Computed values

* clean Ir(111) surface, surface Ir atom (bonded to 9 Ir, and to 2 C and Co of the adsorbate; 0.2 Å above the adsorbate-free surface's top heavy atom) beside intact adsorbed CoCp2, adsorbed at an areal density of 0.98/nm²: r2SCAN on r2SCAN+rVV10 geometries (remark: partly dissociated, with a bond stretched by over 18%) ground-state Bader charge of Ir -0.01 e, Bader atomic charge q(Ir) in the core-hole final state, hole charge counted -0.16 e